DFT results

Crystal; Space group; System; Method; Result
Ru₂YGeC; Cmcm; -; r2SCAN meta-GGA; electronic density of states near the Fermi level (within about 0.4 eV) 0.565 states/eV per atom
NbZr₃C₄; Cmmm; neutral C-site vacancy (next to 1 Nb and 5 Zr), periodic cell with 32 atoms; DFT-LDA; electronic density of states near the Fermi level (within about 0.4 eV) 0.256 states/eV per atom
SnPtMg; P6̄2m; -; mBEEF; electronic density of states near the Fermi level (within about 0.4 eV) 0.349 states/eV per atom
Ga₄FeSr; Pmma; substitutional Ge on the Ga site (4-fold site), 1 out of 16; r2SCAN+rVV10; "electronic density of states near the Fermi level (within about 0.4 eV) 0.396 states/eV per atom; spin polarization near the Fermi level -31.30 %; maximum spin magnetic moment on a single atom 1.962 μB"
Cr₃B₂; P4/mbm; neutral H at an interstitial site, periodic cell with 30 atoms; optB86b-vdW; electronic density of states near the Fermi level (within about 0.4 eV) 0.784 states/eV per atom
diamond cubic tin; -; substitutional Mo dopant, 1 out of 32; MS0; "electronic density of states near the Fermi level (within about 0.4 eV) 0.125 states/eV per atom; total spin moment m_s of the cell 2 μB; maximum spin magnetic moment on a single atom 1.737 μB"
chrome carbide; Cmcm; substitutional vanadium on the Cr site (site 1 of 2), 1 out of 18; GGA-PBEsol; electronic density of states near the Fermi level (within about 0.4 eV) 0.744 states/eV per atom
Au₅Pd₂Mg; Pbam; neutral Mg antisite on the Pd site, periodic cell with 32 atoms; GGA-PBEsol; electronic density of states near the Fermi level (within about 0.4 eV) 0.283 states/eV per atom
Sn₄AuSb₃; Pmn2₁; -; r2SCAN meta-GGA; electronic density of states near the Fermi level (within about 0.4 eV) 0.156 states/eV per atom
GaZnRu₂Sc₄; R3̄m; substitutional Ag on the Zn site, 1 out of 4; GGA-PBEsol; electronic density of states near the Fermi level (within about 0.4 eV) 0.567 states/eV per atom
Hf3Ti4TaN8; R-3m; neutral Ti-on-Hf antisite, 32-atom cell; r2SCAN meta-GGA; electronic density of states near the Fermi level (within about 0.4 eV) 0.395 states/eV per atom
PtY₈Se₃S₄; R3̄m; neutral Se-site vacancy, periodic cell with 32 atoms; HSE06 hybrid DFT; electronic density of states near the Fermi level (within about 0.4 eV) 0.416 states/eV per atom
PtRu; R3̄m; neutral Pt antisite on the Ru site, periodic cell with 32 atoms; r2SCAN meta-GGA; electronic density of states near the Fermi level (within about 0.4 eV) 1.256 states/eV per atom
Zn₄La; Cmcm; neutral La-site vacancy, periodic cell with 30 atoms; HSE06 hybrid DFT; electronic density of states near the Fermi level (within about 0.4 eV) 0.494 states/eV per atom
Cu₃PtYLa₃; Pmm2; -; GGA-PBEsol; "electronic density of states near the Fermi level (within about 0.4 eV) 0.888 states/eV per atom; G_VRH 16.56 GPa; Young's modulus (Voigt–Reuss–Hill average) 45.56 GPa; maximum zone-centre phonon frequency ω_max of the modelled cell 156.2 cm⁻¹; enthalpy of mixing ΔH_mix from the Pmm2 end members Y₄PtCu₃ and La₄PtCu₃ 5.023 meV atom⁻¹; Hill-averaged Poisson ratio 0.375"
GaMo₂TiC₂; P6₃/mmc; neutral Ga antisite on the C site, periodic cell with 48 atoms; GGA-PBEsol; electronic density of states near the Fermi level (within about 0.4 eV) 0.413 states/eV per atom